Formula; Space group; Theory; Result
ordered YNi2Sb0.5As1.5; P-4m2, no. 115; HSE; theoretical band-gap energy (incl. SOC) 0.00 eV
Y3RhPt2Al2Sn; Amm2; r²SCAN; "mean Y Bader volume 14.8 Å³; mean Rh Bader volume 29.0 Å³; mean Pt Bader volume 30.5 Å³; mean Al Bader volume 11.6 Å³; mean Sn Bader volume 24.1 Å³"